Calculated properties

crystal & symmetry & case & functional & remark & result \\
\hline
adsorbate-free Ru(0001) & - & C atom (bonded to H, 2 C and Pt) of intact adsorbed Pt(MeCp)Me3, at a coverage of 0.99/nm² & RPBE ΔSCF on r2SCAN+rVV10 geometries & not checked against measurements; partly dissociated, with a bond stretched by over 18%; at best metastable, as a reacted form is lower & core-level C 1s binding-energy shift (relative to C bonded to H, 2 C and Pt in gaseous Pt(MeCp)Me3, 1.41, 1.43 and 2.33 Å from its heavy neighbours, after adding the adsorbate-free surface's work function) -1.45 eV \\
Si dangling bond (backed by three C) with P in place of the Si near the interface of nitrided SiO2 on the polar faces of 4H-SiC & - & 0.7 Å into the 4H-SiC from interface 1 (4H-SiC Si face (0001), SiO$_{2}$ nitrided) & HSE06 hybrid DFT & one site in one model; this method missed its lab check & +1/0 CTL referenced to the 4H-SiC VBM 0.70 eV \\
bare Cu2O(111) & - & reaction ZnEt2 → ZnEt* + Et* (dissociative adsorption), 1.24 nm² cell & rev-vdW-DF2//r2SCAN+rVV10 & not checked against measurements; the reference surface relaxed to a lower form & final-state energy referenced to the separated reactants -1.16 eV; reaction energy from the separated reactants to the product, at the best site found -1.46 eV \\
(Al, V) co-doped monoclinic Hf$_{0.5}$Zr$_{0.5}$O$_{2}$ (P21/c) with 9.38% Al and 9.38% V on the cation sites & - & unstressed, disorder represented by a single Hf$_{13}$Zr$_{13}$Al$_{3}$V$_{3}$O$_{64}$ quasirandom cell & DFT (PBEsol) & not checked against measurements & E − E_Pca2_1 -55.7 meV per formula unit \\
a-SiO$_{2}$ terminated by OH at an areal density of 4.1 nm⁻² & - & band of the Si-O stretch of OH bonded to Si (mixed with the bend of OH bonded to Si; motion of the slab's own bonds; the higher in wavenumber of 2 such; one mode per cell) at the reacting site after the step O-H* + Si(nPr)Cl3 → O-Si(nPr)Cl2* + HCl, cell covering 1.5 square nanometres & DFT (PBEsol) & not checked against measurements; one small patch, and a learned potential made the glass; the product may have lower forms & out-of-plane IR intensity per cell 1.2 km/mol \\
hydroxylated (0001) slab of hexagonal La$_{2}$O$_{3}$ bearing 10.0 OH per square nanometer of surface & - & reaction O-AlCl2* + H2O → O-AlCl(OH)* + HCl (co-reactant's ligand exchange; following O-H* + AlCl3 → O-AlCl2* + HCl; the grafted Al is bonded to one O and one OH of the surface), cell cross-section 1.20 nm² parallel to the surface & RPBE//r2SCAN+rVV10 & not checked against measurements & E$_{ads}$ before reaction (negative = bound) -0.27 eV \\
Hf(NH$_{3}$)F$_{4}$(ads) → Hf(NH$_{3}$)F$_{3}$(ads) + F(ads) on HfN(100) with mixed Hf/N termination & - & - & optB88-vdW//rev-vdW-DF2 & this method puts whole depositions too far uphill & energy of reaction with all species adsorbed separately 0.59 eV \\
ordered Hf$_{0.5}$Zr$_{0.5}$O$_{2}$ & Pc & Al$_{\mathrm{Hf}}$–F$_{\mathrm{O}}$, polar orthorhombic phase, Hf and Zr in alternate (001) planes, charge -1, spin 1/2, on the O site with 2 Hf and 1 Zr at a mean 2.11 Å, about C1 symmetry, nucleus: O with 2 Hf at 2.03 to 2.16 Å and 1 Zr at 2.12 Å, 3.51 Å from the atom with the most spin & HSE06 hybrid DFT & - & oxygen-17 hyperfine interaction tensor eigenvalue closest to zero -17.9 MHz; principal component of A(¹⁷O) with the second-largest magnitude -18.0 MHz; largest-magnitude principal value of the ¹⁷O hyperfine tensor -28.1 MHz; core contribution to the ¹⁷O Fermi contact term 2.29 MHz \\
Ga1 N1 & - & Zn$_{\mathrm{Ga}}$–V$_{\mathrm{N}}$, most stable geometry for each charge state & DD-r2SCAN & not checked against measurements & lowest eigenvalue of the elastic dipole tensor in charge state +2, with the Fermi level at the VBM (positive for lattice expansion) 9.4 eV; intermediate principal double-force moment of the defect (elastic dipole, positive = expansive), charge +2, Fermi level at the top of the valence band 15.1 eV; most positive principal value of the elastic dipole tensor for charge state +2, Fermi level pinned at the VBM (positive for an expansive defect) 16.8 eV \\
dissociation of adsorbed N$_{2}$O into adsorbed NO and N on Cl-precovered Rh(111) (6.0 Cl atoms per nm²) & - & 1.01 nm² of surface per periodic cell & harmonic transition-state theory on rev-vdW-DF2 & this method missed its lab check on clean surfaces' barriers; the barrier may be too high, as the path starts above the reactants' lowest state & log10 of the forward rate constant in s⁻¹ at 200 °C 5.6; log10 of the forward rate constant in s⁻¹ at 300 °C 6.7; log10 of the forward rate constant in s⁻¹ at 400 °C 7.5; log10 of the site-normalized backward rate constant in s⁻¹ at unit coverages, 300 °C -0.7; log10(reaction probability per collision from the gas) at 300 °C, site blocking by the layer ignored -4.4 \\
a-In-Zn-O (cation ratio In:Zn = 2:1) & - & O atom (bonded to 3 In and 1 Zn; to 2 In and 1 Zn without the defect; 2.68 Å from the defect) at an O vacancy holding two H (charge 0; as two H on metals; the missing O was bonded to 2 In and 2 Zn; nearest metals Zn at 2.1 Å, In at 2.3 Å, In at 2.5 Å, In at 3.0 Å and Zn at 3.3 Å) & LAK on r2SCAN geometries & such values missed their lab check; a learned potential made the glass; includes a lasting rearrangement of the glass & ¹⁷O C_Q 3.08 MHz \\
rutile SnO$_{2}$ & P4$_{2}$/mnm & Ga$_{\mathrm{Sn}}$ center, total spin moment of 2 μB in the +1 charge state and 1 μB in the 0 charge state, with a metastable structure in the 0 charge state & HSE06 hybrid DFT & such energies were too low in their lab check & vertical emission energy for recombination of a conduction band electron with the defect in charge state +1 1.13 eV; vertical valence-band-to-defect transition energy, initial charge +1 1.73 eV \\
O1 Zn1 & P6$_{3}$mc & WZ, [2$\bar{1}$$\bar{1}$3] tension, other σ$_{ij}$ = 0 & HSE06 on r2SCAN geometries & on a coarse k-mesh that may miss the band edges & E$_{g}$ at σ$_{max}$(r2SCAN) 1.98 eV \\
α-SnO & - & F$_{\mathrm{O}}$–Na$_{\mathrm{Sn}}$, charge 0, atom: F with 1 Na at 2.22 Å, 3 Sn at 2.33 to 2.39 Å and 4 O at 2.62 to 2.77 Å, part of the defect & HSE06 ΔSCF on r2SCAN geometries & such values missed their lab check, which had only other elements & F 1s core-level shift with respect to F_O in the +1 charge state -0.36 eV \\
planar-constrained hexagonal h-AlN with 12.5% of the cations replaced by Ga and 12.5% by Y & - & unstressed, disorder represented by a single Al$_{36}$Ga$_{6}$Y$_{6}$N$_{48}$ quasirandom cell & HSE06 on r2SCAN+rVV10 geometries & not checked against measurements & ΔE vs. wurtzite (B4) 239.9 meV per formula unit \\
gas-phase dissociative ionization e⁻ + Nb(O)Et3 → Nb(O)Et2 + C2H5⁺ + 2 e⁻ & - & - & B2GP-PLYP-D3(BJ)//ωB97X-D3(BJ) & not checked against measurements & thermodynamic threshold (T = 0 K) 10.83 eV \\
first transition state in the aqueous cleavage of the Si-O bond of Si(OH)3-OGe(OH)3 (a cluster model of SiGe's oxide) by HF2⁻ with NH4⁺ & - & 3 further explicit waters, etchant at 1 mol/L, its parts already together, associative path; at this point: Si-F forms & B3LYP-D4/C-PCM & - & Si–O distance to the leaving group 1.626 Å; unsigned wavenumber of the imaginary mode 187 cm^-1; forming Si–F bond distance 2.257 Å; entering group–reaction centre–leaving group angle 86 deg \\
In on Ti's site in amorphous TiB2 & - & mean over sites & RPBE on r2SCAN geometries & not checked against measurements; a learned potential made the glass; sites were chosen for an easy hop of the host's atom & barrier to jump into a neighbouring Ti vacancy 0.86 eV \\
Ga1 In1 O4 Zn1 & P2/m & W$_{\mathrm{In}}$–Zn$_{\mathrm{Ga}}$, Ga and Zn ordered in rows, charge 0, spin 1, on the In site with 6 O at a mean 2.19 Å, about Cs symmetry, nucleus: W with 6 O at 2.02 to 2.14 Å, part of the defect and with the most spin & PBEsol on HSE06 geometries & transition-metal guests' couplings missed their lab check; sensitive to the k-mesh; rough, as it's sensitive to the k-mesh; the orbital term is left out, and may be large; the isotropic part lacks core polarization & ¹⁸³W anisotropic HFCC (A∥ − A$_{iso}$)/2 14.9 MHz \\
a-In-Ga-O (cation ratio In:Ga = 1:5) & - & Ga atom (bonded to 5 O at 1.87 to 1.96 Å), quenched, defect-free, sample ID 3 & LAK on r2SCAN geometries & such values missed their lab check; a learned potential made the glass & ⁷¹Ga quadrupolar coupling constant C_Q -17.2 MHz \\
Mg1 O1 & - & B$_{\mathrm{Mg}}$–N$_{\mathrm{O}}$, charge +1, spin 1/2, about Cs symmetry, nucleus: N with 1 B at 1.44 Å and 5 Mg at 2.23 to 2.50 Å, part of the defect and with the most spin & r2SCAN on HSE06 geometries & this charge is never the stable one & ¹⁴N NQCC 4.90 MHz; N↑ − N↓ in the atom's Voronoi cell 0.707 electrons \\
Si3 Ti5 & P6$_{3}$/mcm & Fe diffusing by the vacancy mechanism, substitutional on the Ti site, paired with V_Ti & PBEsol on r2SCAN geometries & not checked against measurements; a lower path may be missing; activation energies built on it missed their lab check & migration energy along [001] 2.67 eV; upper bound on the 3D migration barrier 2.67 eV; highest saddle-point energy for solute jumps, relative to the most stable solute–vacancy pair 2.77 eV \\
a Si dangling bond (backed by two N and one O) with added O near the interface of Si2N2O on Si(001) & - & 3.4 Å into the amorphous Si2N2O from interface 2 & HSE06 hybrid DFT & one site in one model; the passivant also bonds to other atoms & net spin magnetic moment in charge state -1 0.00 μB; shortest bond length of the O atom, to Si, charge state -1 1.577 Å; IAO charge of the O atom, charge state -1 -0.92 e \\
additional He atom in a-Ru$_{50}$Ta$_{50}$ & - & zero-point energy omitted, average of the model structures & PBEsol on rescaled r2SCAN geometries & not checked against measurements; for H in metallic glasses such barriers are mostly above the measured ones; a learned potential made the glass & activation energy of permeability per atom relative to He gas 3.91 eV \\
clean C54-TiSi$_{2}$(001) slab & - & surface Ti atom (bonded to 8 Si, and to O of the adsorbate; level with the adsorbate-free surface's top heavy atom; one of 2 alike) beside intact adsorbed SO2, at a coverage of 0.64/nm² & r2SCAN ΔSCF on r2SCAN+rVV10 geometries & its lab check passed, but had no case like this; the thin slab distorts; the surface is metastable, as it has a lower form; its calibration, in a metal, may not carry over; at best metastable, as a reacted form is lower & E$_{B}$(Ti 2p3/2) (E$_{F}$ = 0, calibrated to one experimental line) 453.90 eV \\
gaseous VCpF & - & name: (cyclopentadienyl)fluorovanadium & binary-encounter-Bethe (BEB) theory on G0W0 levels//ωB97X-D3(BJ) & not checked against measurements & total electron impact ionisation cross-section at 8 eV 0.0170 Å²; total electron impact ionisation cross-section at 10 eV 0.398 Å²; total electron impact ionisation cross-section at 12 eV 1.22 Å²; total electron impact ionisation cross-section at 15 eV 2.77 Å²; total electron impact ionisation cross-section at 20 eV 6.12 Å²; total electron impact ionisation cross-section at 30 eV 11.1 Å² \\
a-Ga-Zn-O (cation ratio Ga:Zn = 1:1) & - & Zn atom (neighbours O at 1.97, 2.03, 2.04, 2.12 and 2.48 Å; nearest metal Ga at 2.87 Å), quenched, defect-free, sample ID 7 & HSE06 ΔSCF on r2SCAN geometries & not checked against measurements; a learned potential made the glass & Zn 2p core-level shift (CLS) from the mean Zn binding energy in the pristine film 0.27 eV \\
amorphous In-Ga oxide (In:Ga = 3:1) & - & O atom (bonded to 2 In and 1 Ga at 1.83 to 2.20 Å), defect-free, quenched sample 6 & LAK on r2SCAN geometries & such values missed their lab check; a learned potential made the glass; the sign means little, as η is near 1 & ¹⁷O C_Q -3.26 MHz \\
bare Si0.5Ge0.5(100), with buckled dimers (p(2×2)) & - & etch step CH2F2(g) → CH2F (on 1 Ge) + F (on 1 Si) (CH2F2 breaking its C-F bond), 1.22 nm² cell & r2SCAN+rVV10 & one random arrangement of the alloy & fluorine–carbon separation in the transition state for the bond that breaks 1.75 Å; lower bound on the imaginary frequency of the transition state 414 cm^-1 \\
C-substituted o-ZrO$_{2}$ (Pca2₁, polar) with C on 3.12% of anion sites and compensating vacancies on 3.12% of O sites & - & Zr$_{32}$C$_{2}$O$_{60}$ supercell, zero stress & r2SCAN+rVV10 & not checked against measurements & cell parameter a 5.244 Å; unit-cell parameter b 5.088 Å; c-axis lattice parameter 5.106 Å \\
aqueous Si(OSiH$_{3}$)F$_{2}$-OSiH$_{3}$ + H$_{3}$PO$_{4}$ reaction (Si–O cleavage, SiO$_{2}$ cluster model) & - & with 1 more explicit water and 1 M etchant, adduct-forming associative path & ωB97M-V/C-PCM//B3LYP-D4 & this method missed its lab check & ΔG of the reactant complex vs. separated reactants (25 °C) 29.7 kJ mol⁻¹; activation free energy from the separated reactants to the first transition state (Si–O bond formation) at 25 °C 38.7 kJ mol⁻¹; free energy of the adduct intermediate relative to the isolated reactants at 25 °C 33.0 kJ mol⁻¹; Gibbs energy of the Si–O cleavage/H-transfer transition state TS2 at 25 °C relative to the reactants at infinite separation 57.0 kJ mol⁻¹; ΔG$_{PC}$ relative to isolated reactants (T = 25 °C) 43.8 kJ mol⁻¹ \\
orthorhombic antipolar HfO$_{2}$ (space group No. 61, Pbca) containing barium on 6.25% and tantalum on 12.5% of its cation sites & - & unstressed, disorder represented by a single Hf$_{26}$Ta$_{4}$Ba$_{2}$O$_{64}$ quasirandom cell & r2SCAN+rVV10 & - & effective coordination number of tantalum 6.4; d$_{mean}$(Ta), bond length 2.039 Å; effective coordination number of hafnium 6.7; d$_{mean}$(Hf), bond length 2.137 Å; effective coordination number of barium 6.9; d$_{mean}$(Ba), bond length 2.505 Å \\